DFT results

near-interface As dangling bond backed by Al, Ga and In (one each) in an Al$_2$O$_3$ on As-terminated In$_{0.5}$Ga$_{0.5}$As(001) stack, 1.0 Å into the In0.5Ga0.5As from interface 2, the lower As-terminated (001) face of In0.5Ga0.5As against Al2O3, total charge 0, reaction: As-H + HF → As-F + H2
functional: HISS
remark: one path at one site in one model; an end point may not be fully relaxed; more than one step, with one saddle converged; the path dips below its start; not checked against measurements
forward reaction barrier: 1.06 eV

4H-silicon carbide (#186), complex of a vacancy on the C sublattice and a vacancy on the Si sublattice, 4H polytype, charge +1, spin 3/2, on the hexagonal site of C and the hexagonal site of Si, about C3v symmetry, nucleus: Si with 4 C at 1.88 to 1.89 Å, 4.61 Å from the atom with the most spin, mean of 3 alike
functional: r2SCAN on HSE06 geometries
remark: a state with opposed spins is lower; not HSE06's ground state
net unpaired spin inside the atomic Voronoi polyhedron: 0.007 electrons

quartz (silicon dioxide) (#154), Fe at the Si position, charge 0, spin 2, about C2 symmetry, nucleus: O with 1 Si at 1.62 Å and 1 Fe at 1.76 Å, 1.76 Å from the atom with the most spin, mean of 2 alike
functional: DD-PBE0 on HSE06 geometries
a_iso(¹⁷O): -16.3 MHz
anisotropic ¹⁷O hyperfine coupling constant b (A∥ = a + 2b): -3.92 MHz
electric quadrupole interaction constant eQV_zz/h of O-17: -4.98 MHz
net unpaired spin inside the atomic Voronoi polyhedron: 0.081 electrons

amorphous In-Zn oxide (In:Zn = 2:1), O atom (bonded to 2 In and 2 Zn; 3.09 Å from the defect) at an O vacancy holding one H (charge +1; as H on metal; the missing O was bonded to 2 In and 2 Zn; nearest metals In at 2.1 Å, Zn at 2.2 Å, Zn at 2.6 Å, In at 2.6 Å and Zn at 3.3 Å)
functional: r2SCAN
remark: such values missed their lab check; a learned potential made the glass
¹⁷O quadrupolar coupling constant C_Q: -2.05 MHz
η_Q: 0.84

AlCl3 on the GaN(0001) surface with 3/4 ML OH and 1/4 ML H2O on the top Ga atoms, adsorbed without dissociation, 0.95/nm²
functional: r2SCAN+rVV10
remark: not checked against measurements; the slab has an unscreened polarization field; the surface is metastable, as it has a lower form; a bond of the surface opens
E_ad referenced to 0.5 Al2Cl6: -2.23 eV

hydroxylated m-HfO2(001) [7.6 bridging OH nm⁻², 7.6 OH nm⁻² → F], surface area of 1.05 nm² per cell
functional: r2SCAN+rVV10
average Bader charge on added F atoms coordinated to 2 Hf: -0.76 e
average F–Hf distance for added F with 2 bonded Hf neighbours: 2.119 Å

H⁻ production by DEA to gas-phase BHCl with BCl as the neutral fragment
functional: B2GP-PLYP-D3(BJ)//ωB97X-D3(BJ)
remark: not checked against measurements
E_th (thermochemical, 0 K): 2.26 eV

amorphous Ru70Ta30, without spin
functional: r2SCAN
remark: not checked against measurements; a learned potential made the glass; rough, from one cell
bulk modulus: 280 GPa

gas-phase reaction PH2(OMe) → PH3 + HCHO
functional: ωB97M(2)//PBE0-D3(BJ)
remark: not checked against measurements
heat of reaction at 298 K (ΔH, negative if exothermic): 81.5 kJ/mol

zinc-blende GaAs (F-43m), C on Ga's site, charge +1, no free-carrier scattering, 1e20 defects/cm³
functional: HSE06 (partly with r2SCAN force constants) + T-matrix and Boltzmann transport
remark: the same calculation in r2SCAN missed its lab check on dopants that give free carriers
mean phonon-defect scattering rate τ⁻¹ at 0.5 THz from the mass perturbation V_M alone: 0.0070 ns⁻¹
mean phonon-defect scattering rate τ⁻¹ at 1 THz from the mass perturbation V_M alone: 0.12 ns⁻¹
mean phonon-defect scattering rate τ⁻¹ at 1.5 THz from the mass perturbation V_M alone: 0.73 ns⁻¹
mean phonon-defect scattering rate τ⁻¹ at 2 THz from the mass perturbation V_M alone: 4.0 ns⁻¹
mean phonon-defect scattering rate τ⁻¹ at 3 THz from the mass perturbation V_M alone: 35 ns⁻¹
mean phonon-defect scattering rate τ⁻¹ at 4 THz from the mass perturbation V_M alone: 13 ns⁻¹

gas-phase reaction Ga(tBu)3 → GaH(tBu)2 + Me2C=CH2
functional: ωB97M-V//PBE0-D3(BJ)
remark: this method missed its lab check
one-step activation enthalpy at 298 K: 145.7 kJ/mol
Δ‡G (one step, 298 K, 1 bar): 145 kJ/mol
Δ‡G (one step, 500 K, 1 bar): 144 kJ/mol
Δ‡G (one step, 700 K, 1 bar): 144 kJ/mol

reaction Al(Me-amd)Cl2* → Al(Me-amd)Cl* + Cl* on Al-terminated RuAl(100), Me-amd: N,N'-dimethylacetamidinate
functional: harmonic transition-state theory on rev-vdW-DF2
remark: this method missed its lab check on barriers
log10 of the forward rate constant in s⁻¹ at 200 °C: 8.6
log10 of the forward rate constant in s⁻¹ at 300 °C: 9.5
log10 of the forward rate constant in s⁻¹ at 400 °C: 10.1
300 °C reverse rate constant per site at unit coverages, log10(k/s⁻¹): 12.6
reactive sticking coefficient at 300 °C (log10): 0.0

amorphous Si3N4 with surface densities of 4.3 NH2 and 4.3 NH per nm², reaction NH2* + aniline → NHPh* + NH3, 1.16 nm² periodic slab, gas held at 10 Pa
functional: transition-state theory on optB88-vdW//r2SCAN+rVV10
remark: r2SCAN+rVV10 missed its lab check on sticking probabilities; its edge-sharing tetrahedra may be unusually reactive; one patch of a glass that a learned potential made; the adsorbed and transition states count from slightly different forms of the surface; the slab has a lower form; with estimated vibrations
log10 of the site-normalised net rate (s⁻¹) at 150 °C, parallel reactions not considered: -11.3
log10 of the site-normalised net rate (s⁻¹) at 250 °C, parallel reactions not considered: -9.4
log10 of the site-normalised net rate (s⁻¹) at 350 °C, parallel reactions not considered: -8.1
log10 of the site-normalised net rate (s⁻¹) at 450 °C, parallel reactions not considered: -7.2

reaction Ru(CH2CHCH2)2(cod)(g) + 3 CH3CH(CH3)OH(g) → Ru(s) + 3 CH3C(CH3)O(g) + 14/3 CH3CHCH2(g), cod: 1,5-cyclooctadiene
functional: ωB97M(2) with measured sublimation enthalpies
remark: the same calculation in ωB97M-V missed its lab check
ΔH_rxn(298 K): 0.95 eV

polar orthorhombic (Pca21) Hf0.5Zr0.5O2 with Ti on 6.25% of the cation sites, (111) film at -1% biaxial strain, one quasi-random Hf15Zr15Ti2O64 cell, uniform polarization reversal with the polar and spacer layers swapping roles
functional: PBEsol
remark: not checked against measurements
end-point energy difference of the switching path (final minus initial) at fixed dopant arrangement: -0.2 meV per formula unit
ferroelectric polarization P_s along c, half of the total reversal 2P_s: 57.0 μC/cm²

the gas-phase ion-pair formation e⁻ + S3 → S2⁺ + S⁻ + e⁻, parent molecule: trisulfur
functional: PBE0-D3(BJ)//ωB97X-D3(BJ)
remark: not checked against measurements
E_th (thermochemical, 0 K): 10.05 eV